Computed values

## monoclinic HfO2 (space group P21/c), Sr on Hf's site next to interstitial F, in its lowest form at each charge
HSE06 results
remark: not checked against measurements
change in charged-state formation energy at E_F = VBM, q = -3, hydrostatic ΔV/V = -1.5%: 364 meV
change in charged-state formation energy at E_F = VBM, q = -3, hydrostatic ΔV/V = +1.5%: -308 meV
ΔE_form (+2% biaxial strain, (001) plane, q = -3, E_F at VBM): -558 meV
change in defect formation energy at -1% strain under uniaxial stress along [100], charge state -3, Fermi level at the VBM: 163 meV
change in defect formation energy at +1% strain under uniaxial stress along [100], charge state -3, Fermi level at the VBM: -161 meV

## θ-Al2O3, O-site F neighboring Al-site Hf, in its lowest form at each charge
HSE06 results
remark: not checked against measurements
change in charged-state formation energy at E_F = VBM, q = -2, hydrostatic ΔV/V = -1.5%: 334 meV
change in charged-state formation energy at E_F = VBM, q = -2, hydrostatic ΔV/V = +1.5%: -328 meV
ΔE_form (-2% biaxial strain, (001) plane, q = -2, E_F at VBM): 633 meV
ΔE_form (+2% biaxial strain, (001) plane, q = -2, E_F at VBM): -578 meV
change in defect formation energy at -1% strain under uniaxial stress along [100], charge state -2, Fermi level at the VBM: 129 meV
change in defect formation energy at +1% strain under uniaxial stress along [100], charge state -2, Fermi level at the VBM: -116 meV

## GaN, Ga-site Mn neighboring Ga-site Sn, in its lowest form at each charge
HSE06 results
remark: the pair may not be bound; not checked against measurements
change in charged-state formation energy at E_F = VBM, q = +2, hydrostatic ΔV/V = -1.5%: 132 meV
change in charged-state formation energy at E_F = VBM, q = +2, hydrostatic ΔV/V = +1.5%: -129 meV
ΔE_form (-2% biaxial strain, (001) plane, q = +2, E_F at VBM): 379 meV
ΔE_form (+2% biaxial strain, (001) plane, q = +2, E_F at VBM): -181 meV
strain-induced shift in formation energy for the lowest-energy defect orientation, uniaxial stress along [100], -1% strain, q = +2, E_F = E_VBM: 121 meV
strain-induced shift in formation energy for the lowest-energy defect orientation, uniaxial stress along [100], +1% strain, q = +2, E_F = E_VBM: -35 meV